single Cu adatom on Ta(110) with Pt in a quarter of its top layer | transition-state theory on RPBE with r2SCAN+rVV10's prefactor (remark: not checked against measurements; the added element's arrangement is assumed) | site-to-site jump frequency per path along the easiest direction at 25 °C: 3.2e+06 s⁻¹ | site-to-site jump frequency per path along the easiest direction at 100 °C: 4.9e+07 s⁻¹ | site-to-site jump frequency per path along the easiest direction at 250 °C: 1.1e+09 s⁻¹ | site-to-site jump frequency per path along the easiest direction at 400 °C: 6.1e+09 s⁻¹
SiH3Br* dissociation to SiH3* + Br* at the (111) surface of molybdenum | r2SCAN+rVV10//rev-vdW-DF2 (remark: not checked against measurements) | energy of reaction with all species adsorbed separately: -2.49 eV
the aqueous cleavage of the Ga-O bond of Ga(OH)F(H2O)-OGa(OH)2(H2O) (a cluster model of Ga2O3) by OH⁻, 3 further explicit waters, etchant at 1 mol/L, hydrolysis | ωB97M-V/C-PCM//B3LYP-D4 (remark: this method missed its lab check; includes the metal's uptake of water; the metal may hold too few waters; forms with a further bridge, which can be much lower, were left out) | free energy of the pre-reaction complex with respect to the isolated reactants at 25 °C: -83.7 kJ mol⁻¹ | Gibbs energy of the activated complex for gallium–oxygen bond rupture minus that of the isolated reactants at 25 °C: -62.9 kJ mol⁻¹ | free energy of the product complex with respect to the isolated reactants at 25 °C: -66.4 kJ mol⁻¹
gas-phase reaction SiH2Br2 + NH3 → SiH2Br(NH2) + HBr | ωB97M-V//PBE0-D3(BJ) (remark: not checked against measurements; the barrier from the reactants' complex may be much higher) | single-step enthalpy barrier at 298 K from separated reactants: 23.9 kJ mol⁻¹ | one-step Gibbs free energy barrier at 298 K and 1 bar relative to the separated reactants: 69 kJ mol⁻¹ | one-step Gibbs free energy barrier at 500 K and 1 bar relative to the separated reactants: 100 kJ mol⁻¹ | one-step Gibbs free energy barrier at 700 K and 1 bar relative to the separated reactants: 132 kJ mol⁻¹
InGaZnO4 in the amorphous state, O atom (bonded to 1 In and 3 Zn at 1.92 to 2.24 Å), defect-free, quenched sample 1 | LAK on r2SCAN geometries (remark: such values missed their lab check; a learned potential made the glass) | ¹⁷O quadrupole coupling constant (C_Q): -1.70 MHz
polar Pca2₁ phase of HfO2 with 6.25 cat.% Al and 6.25 cat.% Ta, stress-free, one quasi-random Hf28Al2Ta2O64 cell | r2SCAN+rVV10 | mean static dielectric constant at fixed strain: 21.8 | ε_aa(0) at fixed strain, a being the long axis: 18.7 | static dielectric constant along b at fixed strain: 23.7 | clamped static relative permittivity along the polar axis c: 23.1
intermediate in the aqueous cleavage of the Al-O bond of Al(OH)2(H2O)-OSi(OH)3 (a cluster model of a silicate of Al) by HBr, 3 further explicit waters, etchant at 1 mol/L, its parts already together, a path on which the metal first binds the new group; at this point: with the bond whole and a new group other than water on the metal | ωB97M-V/SMD//B3LYP-D4 | WBI of the Al–O bond to the leaving group: 0.33 | intrinsic atomic orbital partial charge on the central aluminum atom: 1.37 e | IAO-derived partial atomic charge on the O being displaced: -0.87 e | Wiberg bond order (WBO) of the new aluminum–bromine bond: 0.59
one Cr atom on a free-standing pristine ZrS2 monolayer with the octahedral 1T structure | RPBE on r2SCAN+rVV10 geometries (remark: the same calculation in r2SCAN+rVV10 missed its lab check) | E_b at the lowest-energy site, relative to the free atom (positive = bound): 2.47 eV
Mg:Hf0.5Zr0.5O2 in the antipolar Pbca phase, 3.12 cation% Mg, with compensating V_O on 1.56% of O sites, clamped to the polar phase's (111) plane at +1% biaxial strain, in its own lowest orientation, one quasi-random Zr16Hf15MgO63 cell | r2SCAN+rVV10 | volume per cation: 33.82 Å3 | (σ_xx + σ_yy)/2 with z along the plane normal, tensile positive: 5.1 GPa
ZrN (Fm-3m), dissolved Zn, rich limits set by the pure elements or spontaneous vacancies, ignoring other compounds | r2SCAN (remark: this method missed its lab check) | Zr-rich equilibrium activation enthalpy of diffusion via V_N, with its most stable site as the zero of energy: 2.96 eV | activation energy for N-vacancy-mediated diffusion at equilibrium under N-rich conditions, referenced to the most stable site: 9.48 eV
product complex of the gas-phase ligand exchange Ir(acac)(CO)2 + AlI3 → IrI(CO)2 + Al(acac)I2, singlet; acac: acetylacetonate | PW6B95-D3(BJ)//ωB97X-D3(BJ) (remark: not checked against measurements) | 298 K enthalpy referenced to the isolated reactants: -197.6 kJ mol⁻¹
zinc blende ZnSe, fluorine interstitial (F_i) | r2SCAN with HSE06 band edges (remark: a lower state may be missing; the host's gap may be too narrow) | (1+/1-) charge transition level above the VBM: 0.31 eV | (1+/1-) charge transition level below the CBM: 2.11 eV